Calculated properties

Within r2SCAN, V5GaC2 [Immm] is found to have a width of the hyperbolic energy window of 0.00 eV, a C* (CIE L*C*h) of 2, a L* value of 78.1, a colour coordinate a* of 1, a colour coordinate b* of 1 and a lowest plasma energy ħω_p over all polarisations of 2.49 eV.
Within r2SCAN, CuPdMg<sub>4</sub> [I422, tetragonal] is found to have a mean atomic volume of 18.2 Å³/atom.
Within r2SCAN, Ta<sub>2</sub>ScC<sub>3</sub> [Immm, orthorhombic] is found to have a ΔE<sub>f</sub> of -0.82 eV atom⁻¹.
GeAs4Se7 [P-3m1] was studied in an optimally tuned hybrid (PBE-based, with a spin-orbit correction), where its offset of the lowest direct gap above the band gap, calculated with the optimally tuned hybrid equals 0.00 eV.
Within r2SCAN, Nb3Si [I-4] is found to have a ρ of 7.47 g/cm³, an energy relative to the most stable decomposition products of 46 meV atom⁻¹, an E<sub>coh</sub> of 6.42 eV atom⁻¹ and a total density of states (TDOS) at E<sub>F</sub> of 0.69 per eV per atom. In experiments on Nb3Si (Ni3P type), the density is 7.3 g/cm³.
Within r2SCAN, a (103) slab of silver zinc tin sulfide (Ag<sub>2</sub>ZnSnS<sub>4</sub>) [I-4, tetragonal] is found to have a specific surface energy of 0.54 J m-2.
Within r2SCAN, Ta3B2 [P4/mbm] is found to have an intermediate-to-maximum principal plasma frequency ratio of 0.78, a fraction of incident solar radiation absorbed by a flat surface of 44 %, a visible light transmission (VLT) at 10 nm film thickness of 21 %, a plasmonic quality factor −ε<sub>1</sub>/ε<sub>2</sub> at 555 nm of 0.00, a R at 555 nm of 52 % and a ΔR between polarizations at 555 nm of 6 points.
the SnMo<sub>3</sub>Nb<sub>3</sub>Ge(0001) surface [R3, rhombohedral] was studied in r2SCAN, where its specific surface energy equals 2.49 J m-2.